Simulation summary

Formula & Case & Method & Remark & Mean optical permittivity \\
\hline
Y-doped monoclinic Hf$_{0.25}$Zr$_{0.75}$O$_{2}$ (P21/c) with Y on 12.5% of cation sites and charge-compensating vacancies on 3.12% of O sites & cell and ions relaxed to zero stress, single Zr$_{21}$Hf$_{7}$Y$_{4}$O$_{62}$ SQS cell & DFT (LDA) & not checked against measurements & 5.03 \\
t-phase (P42/nmc) HfO$_{2}$ with Gd and Sc dopants on 6.25% and 6.25% of the cation sites and compensating vacancies on 3.12% of the O sublattice & cell and ions relaxed to zero stress, single Hf$_{28}$Gd$_{2}$Sc$_{2}$O$_{62}$ SQS cell & r2SCAN+rVV10 & not checked against measurements; the tetragonal cell is distorted, and is tetragonal only on average & 4.67 \\
tetragonal P42/nmc Hf$_{0.5}$Zr$_{0.5}$O$_{2}$ with Ce substituting 6.25% of the cations & ε$_{xx}$ = ε$_{yy}$ = 0% referred to the polar phase's (111) plane, this phase's own lowest-energy orientation, one SQS realization, Hf$_{15}$Zr$_{15}$Ce$_{2}$O$_{64}$ & DFT-PBEsol & not checked against measurements & 5.55 \\
polar orthorhombic (Pca21) Hf0.5Zr0.5O2 with Yb on 12.5% of the cation sites and compensating vacancies on 3.12% of the O sites & stress-free, one quasi-random Hf14Zr14Yb4O62 cell & r2SCAN+rVV10 & not checked against measurements & 4.73 \\
Sr-doped monoclinic ZrO$_{2}$ (P21/c) with Sr on 9.38% of cation sites and charge-compensating vacancies on 4.69% of O sites & cell and ions relaxed to zero stress, single Zr$_{29}$Sr$_{3}$O$_{61}$ SQS cell & DFT-PBEsol & not checked against measurements & 5.07 \\
polar orthorhombic (Pca21) HfO2 with Nd on 6.25% of the cation sites and compensating vacancies on 1.56% of the O sites & stress-free, one quasi-random Hf30Nd2O63 cell & DFT (LDA) & not checked against measurements & 5.12 \\
Mg-doped tetragonal (P42/nmc) ZrO$_{2}$ with Mg on 6.25% of cation sites and compensating vacancies on 3.12% of O sites & ε$_{xx}$ = ε$_{yy}$ = +2% referred to the polar phase's (111) plane, this phase's own lowest-energy orientation, one SQS realization, Zr$_{30}$Mg$_{2}$O$_{62}$ & DFT-r2SCAN & not checked against measurements; the tetragonal cell is distorted, and is tetragonal only on average & 4.88 \\
La-Ta co-doped m-Hf$_{0.5}$Zr$_{0.5}$O$_{2}$ (P21/c), 6.25 cat% La and 6.25 cat% Ta & cell and ions relaxed to zero stress, single Hf$_{14}$Zr$_{14}$La$_{2}$Ta$_{2}$O$_{64}$ SQS cell & DFT-PBEsol & not checked against measurements & 5.18 \\
Pca21 Sr:HfO$_{2}$ (6.25% Sr on the cation sublattice, 3.12% compensating V_O on the O sublattice, dopants filling adjacent (001) cation planes in sequence) & σ = 0, Hf$_{30}$Sr$_{2}$O$_{62}$ supercell & DFT-r2SCAN & not checked against measurements & 4.60 \\
Mg-doped tetragonal (P42/nmc) HfO$_{2}$ with Mg on 6.25% of cation sites and compensating vacancies on 3.12% of O sites & ε$_{xx}$ = ε$_{yy}$ = 0% referred to the polar phase's (111) plane, this phase's own lowest-energy orientation, one SQS realization, Hf$_{30}$Mg$_{2}$O$_{62}$ & r2SCAN+rVV10 & not checked against measurements; the tetragonal cell is distorted, and is tetragonal only on average & 4.62 \\
Sc-doped tetragonal (P42/nmc) HfO$_{2}$ with Sc on 12.5% of cation sites and compensating vacancies on 3.12% of O sites & ε$_{xx}$ = ε$_{yy}$ = -2% referred to the polar phase's (001) plane, this phase's own lowest-energy orientation, one SQS realization, Hf$_{28}$Sc$_{4}$O$_{62}$ & DFT (LDA) & not checked against measurements & 5.14 \\
tetragonal (P42/nmc) HfO2 with Y on 12.5% of the cation sites and compensating vacancies on 3.12% of the O sites, with the dopants filling adjacent cation planes in turn, normal to the polar phase's a axis & σ = 0, Hf$_{28}$Y$_{4}$O$_{62}$ supercell & DFT-HSE06 & not checked against measurements; the tetragonal cell is distorted, and is tetragonal only on average & 4.32 \\